- Y3SbO7 (space group Cmcm), Ir_Sb center, 1 in every 4 substituted: r²SCAN+D3(BJ) total spin magnetic moment of the cell 2 Bohr magnetons, maximum site-projected spin moment 1.037 Bohr magnetons
- ordered Sn0.5Ge1.5C (space group P3m1), (11-20)-oriented surface, film thickness 3.6 Å: GGA-PBEsol IP 4.75 eV
- Ca2Bi2O7 (space group Imma): SOGGA11 atomic volume 14.9 A^3/atom
- Zr4PtGa3 (space group Pmm2): DFT-LDA DOS within ~0.4 eV of EF 0.725 states/eV per atom
- LaPtAs (space group P-6m2), Hf_La center, 1 in every 12 substituted: HSE DOS within ~0.4 eV of EF 0.277 states/eV per atom
- Nb2Mo2O9N (space group P1), closely spaced impurity pair: r²SCAN shortest N–N distance 2.907 Å
- ordered Si0.5Ge0.5 (space group Fmmm), (110)-oriented surface, 12.7 Å film with H-terminated surfaces: r²SCAN EA 3.68 eV
- NbW2 (space group Cmmm), (010)-oriented surface, film thickness 13.5 Å: PBEsol+DMFT maximum long-time d-shell magnetic moment in the paramagnetic phase 0.070 Bohr magnetons, maximum short-time (τ = 0) d-shell moment 1.730 Bohr magnetons, quasiparticle mass renormalization 1.034
- ordered MnAs0.5Sb0.5 (space group P-6m2), (11-20)-oriented surface, film thickness 7.5 Å: HSE electron work function 4.62 eV
- Ti3Ta4NbC4 (space group P3m1), neutral Ta interstitial, 48-atom cell, from the pure elements: PET-OMAD-S (machine-learned potential) defect formation enthalpy ΔHf 4.29 eV
- Y3Pd2Al (space group P4/mmm): GGA-PBEsol lowest zone-centre optic mode frequency (negative when imaginary) 68.56 cm-1
- InAl2N2P (space group Cm), neutral V_P center (next to 4 Al), 36-atom host supercell: GGA-PBEsol (remark: doubtful) total spin magnetic moment of the cell 0.333 Bohr magnetons, maximum site-projected spin moment 0.020 Bohr magnetons